HSE06 on r2SCAN+rVV10 geometries predicts that a free-standing (011) slab of polar orthorhombic (Pca21) Hf$_{0.5}$Zr$_{0.5}$O$_2$ with 8 cation layers (polar axis c, Hf and Zr in alternate planes, with 3 × (O replaced by NH) on each face per 37 Å² cell) (remark: not checked against measurements) has a relative energy of the parent bulk polymorph, referenced to bulk monoclinic P21/c of 66.5 meV per cation.
r2SCAN on r2SCAN+rVV10 geometries predicts that a free-standing (001) film of 3 cation layers cut from polar orthorhombic (Pca21) ZrO2 (polar axis c, bare, faces named by its polarization as cut) (remark: not checked against measurements) has a relative energy of the parent bulk polymorph, referenced to bulk monoclinic P21/c of 50.0 meV per cation.
r2SCAN+rVV10 predicts that a free-standing (101) slab of tetragonal (P42/nmc) HfO$_2$ with 5 cation layers (indexed on a 3.6 × 3.6 × 5.2 Å cell, with 3 H2O taken up on each face per 45 Å² cell) (remark: not checked against measurements) has a relative energy of the parent bulk polymorph, referenced to bulk monoclinic P21/c of 127.8 meV per cation.